At the r2SCAN meta-GGA level, nickel niobium oxide (NiNbO₄) [No. 12] (remark: the magnetic order is undecided) shows a largest atomic moment of 0.95 μB, a magnetisation of 0.16 T, a size of the spin polarisation at Fermi level of 100 % and a lead of parallel spins over the best other order of 3 meV per magnetic atom.
At the r²SCAN+rVV10 level, the (10-13) surface of MoTeSe [P63mc] (remark: may be polar) shows a surface energy of 0.98 J/m2.